Computed values

Calculations on CdBeSSe in #160 with PET-MAD-S 1.6 (machine-learned potential) yield an elastic constant C44 of 24.71 GPa, a Poisson's ratio (Voigt–Reuss–Hill average) of 0.316, a polycrystalline longitudinal sound velocity of 4.565 km/s, a v_t (polycrystal) of 2.370 km/s and a Θ_D (elastic) of 286.2 K.
With r2SCAN meta-GGA, we obtain for ZrAgInAl in Pmmm a mean atomic volume of 19.2 Å³ per atom.
Calculations on Ag3ZnPt4La2 in #21 with DFT (PBEsol) yield an E_f of -0.56 eV/atom.
With r2SCAN meta-GGA, we obtain for ScCsTe2 in #15 a conduction-band effective mass of 1.71 m0.
With PET-OMat-S (machine-learned potential), we obtain for TiCoAg in I4mm (remark: without LO-TO splitting) a maximum zone-center phonon frequency (no LO-TO splitting) of 246 1/cm.
With DFT (PBEsol), we obtain for Ba2Cd4P2SbAs in I4mm an E_f of -0.47 eV/atom.
With HSE06 hybrid DFT, we obtain for AlInCu2SSe3 in #1 a calculated minimum direct band gap of 1.630 eV.
Calculations on HfTiSe2Te2 in P-3m1 (+1.5% uniaxial strain along [11-20]) with r2SCAN+rVV10 yield an average DOS within approximately ±0.2 eV of the Fermi level of 0.407 states/eV per atom, a strain energy E_s of 1.704 meV per atom and a uniaxial tensile stress (negative in compression) of 1.401 GPa.
Calculations on Hf5Si in R32 (on the lattice of Ti5Si) with DFT (PBEsol) yield an average DOS within approximately ±0.2 eV of the Fermi level of 0.700 states/eV per atom.
Calculations on ZnPt2Zr in #123 with BLYP yield an average DOS within approximately ±0.2 eV of the Fermi level of 0.905 states/eV per atom and a mean magnitude of the group velocity on the Fermi surface of 3.194 10⁵ m/s.
Calculations on AuPtRuV in #47 with WC (remark: doubtful: it includes the strain energy of another functional's geometry) yield an E_f of -0.08 eV/atom.
Calculations on SnCuRhTi in #216 with DFT (PBEsol) (remark: without LO-TO splitting) yield a maximum zone-center phonon frequency (no LO-TO splitting) of 208 1/cm.
With SCAN, we obtain for Mo4ZrSc in #216 a calculated electronic band gap of 0.00 eV.
With HISS+SOC, we obtain for stannite-type HgCu2SiTe4 (under biaxial strain of +3% in the (110) plane) a calculated electronic band gap of 0.64 eV.
With PET-MAD-S 1.6 (machine-learned potential), we obtain for TiNbSi2 in #31 (remark: without LO-TO splitting) a maximum zone-center phonon frequency (no LO-TO splitting) of 458 1/cm.
Calculations on SrCaPt3Zn in R3m (-1.5% uniaxial strain along [1-100]) with r2SCAN+SOC yield a mean atomic volume of 18.9 Å³ per atom.